[DFT-PBEsol] ordered Hg0.5Zn0.5S in No. 186: elastic constant C13 = 47.95 GPa, elastic constant C33 = 127.8 GPa, elastic constant C44 = 19.60 GPa, Poisson's ratio (Hill average) = 0.349, longitudinal speed of sound in a polycrystal = 3.942 km/s, transverse speed of sound in a polycrystal = 1.897 km/s
[DFT-PBE] ScIn2GaO6 in No. 146: elastic constant C13 = 103.8 GPa, elastic constant C33 = 230.2 GPa, elastic constant C44 = 60.81 GPa, Poisson's ratio (Hill average) = 0.321, longitudinal speed of sound in a polycrystal = 6.460 km/s, transverse speed of sound in a polycrystal = 3.316 km/s
[DFT-PBEsol] rutile VO2: elastic constant C13 = 164.8 GPa, elastic constant C33 = 435.4 GPa, elastic constant C44 = 134.4 GPa, largest spin moment on one atom = 1.012 μB, Poisson's ratio (Hill average) = 0.293
[DFT-r2SCAN] ScYN2 in No. 123: elastic constant C13 = 95.13 GPa, elastic constant C33 = 372.2 GPa, elastic constant C44 = 148.6 GPa
[DFT-PBE] Zn3SeTe2 in No. 119: elastic constant C13 = 34.80 GPa, elastic constant C33 = 58.77 GPa, elastic constant C44 = 25.16 GPa, Poisson's ratio (Hill average) = 0.308, longitudinal speed of sound in a polycrystal = 3.654 km/s, transverse speed of sound in a polycrystal = 1.924 km/s
[DFT (LDA)] Al2CS in No. 156: elastic constant C13 = 34.23 GPa, elastic constant C33 = 182.8 GPa, elastic constant C44 = 40.82 GPa, Poisson's ratio (Hill average) = 0.246, longitudinal speed of sound in a polycrystal = 8.254 km/s, transverse speed of sound in a polycrystal = 4.791 km/s
[DFT-PBEsol] ordered Zr0.5Ti0.5CoSb in No. 115: elastic constant C13 = 83.22 GPa, elastic constant C33 = 289.8 GPa, elastic constant C44 = 69.04 GPa, Poisson's ratio (Hill average) = 0.271, longitudinal speed of sound in a polycrystal = 5.725 km/s, transverse speed of sound in a polycrystal = 3.208 km/s
[DFT (LDA)] ordered AlSe0.5S0.5 in No. 187: elastic constant C13 = 12.00 GPa, elastic constant C33 = 39.15 GPa, elastic constant C44 = 9.74 GPa, Poisson's ratio (Hill average) = 0.252
[DFT-PBEsol] CuAl in No. 166: elastic constant C13 = 71.87 GPa, elastic constant C33 = 276.7 GPa, elastic constant C44 = 52.95 GPa, Poisson's ratio (Hill average) = 0.333, longitudinal speed of sound in a polycrystal = 5.667 km/s, transverse speed of sound in a polycrystal = 2.838 km/s
[DFT-PBEsol] MgBeZn2S4 in R3m: elastic constant C13 = 45.67 GPa, elastic constant C33 = 148.6 GPa, elastic constant C44 = 23.87 GPa
[DFT-PBE] CoAgSn2 in No. 164: elastic constant C13 = 56.63 GPa, elastic constant C33 = 130.2 GPa, elastic constant C44 = 41.24 GPa, Poisson's ratio (Hill average) = 0.322, longitudinal speed of sound in a polycrystal = 3.853 km/s, transverse speed of sound in a polycrystal = 1.974 km/s
[DFT-PBE] YIn2GaO6 in No. 146: elastic constant C13 = 90.35 GPa, elastic constant C33 = 195.7 GPa, elastic constant C44 = 54.94 GPa, Poisson's ratio (Hill average) = 0.326, longitudinal speed of sound in a polycrystal = 5.949 km/s, transverse speed of sound in a polycrystal = 3.023 km/s
[DFT-PBEsol] CoTiAl in No. 107: elastic constant C13 = 126.7 GPa, elastic constant C33 = 196.2 GPa, elastic constant C44 = 98.58 GPa, Drude plasma energy (mean over directions) = 3.488 eV, Drude plasma energy (in the basal plane) = 3.355 eV, Drude plasma energy (along c) = 3.739 eV
[DFT (LDA)] AlSiGeNbO8 in No. 119: elastic constant C13 = 168.6 GPa, elastic constant C33 = 468.6 GPa, elastic constant C44 = 51.67 GPa, Poisson's ratio (Hill average) = 0.360, longitudinal speed of sound in a polycrystal = 8.306 km/s, transverse speed of sound in a polycrystal = 3.881 km/s
[DFT-r2SCAN] AgAl in No. 166: elastic constant C13 = 63.58 GPa, elastic constant C33 = 202.0 GPa, elastic constant C44 = 31.33 GPa, Poisson's ratio (Hill average) = 0.373, longitudinal speed of sound in a polycrystal = 4.527 km/s, transverse speed of sound in a polycrystal = 2.035 km/s
[DFT-PBEsol] WNbC2 in No. 123: elastic constant C13 = 149.5 GPa, elastic constant C33 = 782.6 GPa, elastic constant C44 = 163.2 GPa, Poisson's ratio (Hill average) = 0.258, longitudinal speed of sound in a polycrystal = 7.313 km/s, transverse speed of sound in a polycrystal = 4.178 km/s
[DFT-PBE] ordered AlSb0.5As0.5 in No. 115: elastic constant C13 = 41.43 GPa, elastic constant C33 = 88.37 GPa, elastic constant C44 = 42.25 GPa, Poisson's ratio (Hill average) = 0.254, Vickers hardness (empirical estimate) = 5.065 GPa, longitudinal speed of sound in a polycrystal = 5.114 km/s
[DFT-r2SCAN] Mg3SeTe2 in No. 156: elastic constant C13 = 26.42 GPa, elastic constant C33 = 69.99 GPa, elastic constant C44 = 12.48 GPa, Poisson's ratio (Hill average) = 0.338, longitudinal speed of sound in a polycrystal = 4.074 km/s, transverse speed of sound in a polycrystal = 2.017 km/s
[DFT-PBE] BAlAsSb in No. 156: elastic constant C13 = 27.29 GPa, elastic constant C33 = 195.1 GPa, elastic constant C44 = 39.96 GPa, Poisson's ratio (Hill average) = 0.219, Vickers hardness (empirical estimate) = 8.038 GPa, longitudinal speed of sound in a polycrystal = 5.655 km/s
[DFT-PBE] ordered In0.5Ga0.5P in No. 115: elastic constant C13 = 49.13 GPa, elastic constant C33 = 104.9 GPa, elastic constant C44 = 49.36 GPa, Poisson's ratio (Hill average) = 0.256, Vickers hardness (empirical estimate) = 5.891 GPa, longitudinal speed of sound in a polycrystal = 5.232 km/s
[DFT-PBE] Ir2GaSb in P-6m2: elastic constant C13 = 122.9 GPa, elastic constant C33 = 341.7 GPa, elastic constant C44 = 94.57 GPa
[rev-vdW-DF2] SnSiC2 in P-6m2: elastic constant C13 = 7.67 GPa, elastic constant C33 = 25.90 GPa, elastic constant C44 = 6.08 GPa
[DFT-PBEsol] GeSb2O6 in R3: elastic constant C13 = 15.39 GPa, elastic constant C33 = 222.2 GPa, elastic constant C44 = 34.19 GPa, Poisson's ratio (Hill average) = 0.291, longitudinal speed of sound in a polycrystal = 4.517 km/s, transverse speed of sound in a polycrystal = 2.452 km/s
[AM05] Li2TaSbO6 in No. 148: elastic constant C13 = 102.6 GPa, elastic constant C33 = 244.8 GPa, elastic constant C44 = 114.8 GPa, Poisson's ratio (Hill average) = 0.223, longitudinal speed of sound in a polycrystal = 6.572 km/s, transverse speed of sound in a polycrystal = 3.925 km/s